First-principles data

## BN (F-43m), indium substitutional on boron, substituted fraction x = 1/27
r2SCAN+D3(BJ) results
remark: doubtful: it includes the strain energy of another functional's geometry
substitution energy E_sub: 10.3 eV

## Co₃Sn₇ (Im-3m), antimony substitutional on tin (7-fold site), substituted fraction x = 1/28
MS0 results
remark: doubtful: it includes the strain energy of another functional's geometry
substitution energy E_sub: 0.3 eV

## Rh4CuZnGa2 (P4/mmm), In substituting for Ga (site 2 of 2), 1 in 8
DFT-PBEsol results
substitution energy E_sub: 0.9 eV

## VRh6Al (P4/mmm), Ni substituting for Rh (site 2 of 2), 1 in 24
DFT (r2SCAN) results
substitution energy E_sub: 0.2 eV

## MgGa2Se2Te2 (C2), In substituting for Mg, 1 in 5
DFT (LDA) results
remark: doubtful: it includes the strain energy of another functional's geometry
substitution energy E_sub: 1.9 eV

## La₂Sn₅ (P2/m), barium substitutional on lanthanum (12-fold site), substituted fraction x = 1/8
vdW-DF2 results
remark: doubtful: it includes the strain energy of another functional's geometry
substitution energy E_sub: 0.6 eV

## YbMnSb₂ (P4/nmm), lead substitutional on antimony (8-fold site), substituted fraction x = 1/16
PET-OMat-S+D3(BJ) (machine-learned potential) results
substitution energy E_sub: 0.5 eV

## ReSeTe, arsenic substitutional on selenium (site 1 of 2) in a sheet, substituted fraction x = 1/12
hybrid DFT (HSE06) results
substitution energy E_sub: 1.2 eV

## Ta₆CoSn₂ (P31m), bismuth substitutional on tin, substituted fraction x = 1/6
DFT (r2SCAN) results
substitution energy E_sub: 1.3 eV

## MgLa₂Cu₄Si₃ (C222), aluminum substitutional on silicon (5-fold site), substituted fraction x = 1/9
r2SCAN+SOC results
remark: doubtful: it includes the strain energy of another functional's geometry
substitution energy E_sub: 0.7 eV

## Sr₂InSn (P2₁/m), calcium substitutional on strontium (next to 4 In and 3 Sn), substituted fraction x = 1/16
DFT-PBEsol results
substitution energy E_sub: 0.1 eV

## GaN, zirconium substitutional on gallium, substituted fraction x = 1/18
hybrid DFT (HSE06) results
remark: doubtful: it includes the strain energy of another functional's geometry
substitution energy E_sub: 0.5 eV